Calculated properties

| compound | symmetry | system | functional | remark | result |
|---|---|---|---|---|---|
| YSrSe2F | P4/nmm, tetragonal | - | DFT (r2SCAN) | doubtful: it includes the strain energy of another functional's geometry | formation enthalpy -2.80 eV per atom |
| Pt-Ni-Ga compound Pt2Ni5Ga2 | C2/m, monoclinic | (001) face, 11.0 Å film | OFR2 | - | DOS within ~0.2 eV of E_F 1.415 states/eV per atom |
| Mo3ReS6Te2 | Pmm2 | - | r²SCAN+rVV10 | - | DOS within ~0.4 eV of E_F 0.253 states/eV per atom |
| Sc4CS3 | I4/mmm | - | SevenNet-l3i5 (machine-learned potential) | without LO-TO splitting | highest Γ-point phonon frequency 526 1/cm |
| SrHN | Cmcm, orthorhombic | (100) face, 12.9 Å film | hybrid DFT (HSE06) | - | theoretical minimum vertical band gap 1.692 eV |
| V4InAlC2 | P-6m2 | - | DFT-PBEsol | - | DOS within ~0.2 eV of E_F 0.593 states/eV per atom; G_VRH 127.6 GPa; E_VRH 308.6 GPa; second-order elastic constant C11 345.9 GPa; second-order elastic constant C12 78.66 GPa; second-order elastic constant C13 107.7 GPa |
| Ti2Pt2Pd | P4/mbm | (100) surface, 7.3 Å film | DFT-PBEsol | - | DOS within ~0.2 eV of E_F 1.278 states/eV per atom |
| zirconium nickel silicide Zr3Ni2Si4 | C2/m, monoclinic | - | r²SCAN+rVV10 | - | mean atomic volume 15.2 Å³ per atom |
| MgPbSSe | P-6m2 | neutral S-on-Se antisite, 32-atom cell | r²SCAN+rVV10 | - | mean radial displacement of the defect's first coordination shell (positive outward) -0.077 angstrom; greatest distance moved by any host atom 0.285 angstrom |
| In3PSb2 | P-3m1, trigonal | (11-20) face, 4.0 Å film | DFT-PBEsol | - | E_surf 0.38 J m-2 |
| AlGa3As2Sb2 | P1, triclinic | Si(Ga) defect (site 2 of 3), 1 in 12 | DFT (r2SCAN) | - | lattice parameter along the a axis 4.193 angstrom; lattice parameter b 7.265 angstrom; unit cell dimension c 7.254 angstrom; doped-site bond distance d_avg, averaged over the 4 nearest neighbours 2.528 angstrom; per-atom volume change ΔV/V_0 0.279 % |
| In2Zr8C3N3 | P-3m1, trigonal | Va(N)[0] defect (site 2 of 2), 48-atom cell, from the pure elements | SevenNet-l3i5 (machine-learned potential) | - | E_form 3.23 eV |
| α-SnO | P4/nmm | Te substituting for Sn, 1 in 16 | DFT (LDA) | - | DOS within ~0.4 eV of E_F 0.079 states/eV per atom |
| iron aluminum silicide Fe3Al2Si | P6_3/mmc, hexagonal | (10-10) face, 8.3 Å film | DFT (r2SCAN) | - | E_surf 1.92 J m-2 |
| ZnAl | P4/nmm | neutral Al vacancy, 32-atom cell, Zn-rich | hybrid DFT (HSE06) | doubtful: it includes the strain energy of another functional's geometry | E_form 0.61 eV |
| Ta-Pt-Ni compound Ta2Pt4Ni3 | C2/m, monoclinic | (001) face, 7.5 Å film | DFT-PBEsol | - | WF 4.97 eV |
| Bi2Sb4SeTe8 | Cm, monoclinic | 2D form, 2 layers | HSE06+D3 | - | cleaving energy 0.26 J m-2 |
| Sc-Cu-Zn-Al compound ScCuZnAl | F-43m, cubic | Ti(Sc) defect, 1 in 8 | DFT-PBEsol | - | DOS within ~0.4 eV of E_F 0.324 states/eV per atom |
| TaMo2 | P4/mmm | (110) surface, 9.0 Å film | DFT (LDA) | - | WF 4.77 eV |
| Ba-Sr-Ca-Zn compound Ba5Sr3Ca2Zn2 | Imm2, orthorhombic | - | PET-OMat-S (machine-learned potential) | - | formation enthalpy -0.05 eV per atom |
| CaMgP | I4/mmm | (100) surface, 8.2 Å film | hybrid DFT (HSE06) | - | electron affinity (EA) 2.96 eV |
| orthorhombic nickel germanide | - | (110) face, 5.8 Å film | BEEF-vdW | - | theoretical energy gap 0.00 eV |
| Sn2TeSe6 | - | Sn(Se)[0] defect (next to 1 Sn and 2 Te) in a sheet, 27-atom cell, from the pure elements | PET-OMat-S (machine-learned potential) | - | E_form 0.74 eV |
| Ru-Al compound Ru2Al3 | I4/mmm, tetragonal | - | hybrid DFT (HSE06) | - | DOS within ~0.4 eV of E_F 0.202 states/eV per atom |
| KNaZn3O4 | Cm | neutral Na-on-Zn antisite (site 2 of 3), 27-atom cell, from the pure elements | DFT (LDA) | doubtful: it includes the strain energy of another functional's geometry | E_form 1.10 eV |
| Ti-Ni compound TiNi2 | P6_3/mmc, hexagonal | Co(Ni) defect (site 1 of 2), 1 in 24 | DFT (r2SCAN) | - | energy of substitution 0.40 eV |
| Al2AsN | Cm, monoclinic | - | hybrid DFT (HSE06) | - | strong-absorption onset (α = 10 μm⁻¹) 3.416 eV; R(589 nm) 23.81 %; n at 589 nm 2.906; k at 589 nm 0.000; n at 193 nm 2.245; k at 193 nm 2.228 |
| Pt-Sn compound Pt2Sn5 | R-3m, rhombohedral | - | optB86b-vdW | doubtful: it includes the strain energy of another functional's geometry | formation enthalpy -0.36 eV per atom |
| titanium iron indium nitride Ti7FeIn4N4 | P-3m1, trigonal | middle pair | DFT (r2SCAN) | doubtful: the cell, or its vacuum, may be too small for this result | pair interaction energy E_int (negative values indicate attraction) -0.072 eV |
| calcium silver phosphide CaAg4P2 | P4_2/mnm, tetragonal | - | DFT (r2SCAN) | - | lattice parameter along the a axis 7.921 angstrom; unit cell dimension c 4.165 angstrom; density ρ 6.780 g cm⁻³; nearest-neighbor distance averaged over all atoms 2.628 angstrom; minimum interatomic distance 2.539 angstrom |
| strontium iron phosphide SrFe2P4 | I4/mmm, tetragonal | S(P) defect, 1 in 16 | PBEsol+DMFT | - | maximum PM-phase persistent d-shell moment 0.261 μB; max. d-shell μ_inst 1.687 μB |
| magnesium vanadium oxide MgVO3 | Cmcm, orthorhombic | - | hybrid DFT (HSE06) | doubtful | theoretical largest energy gap near the Fermi level 4.010 eV |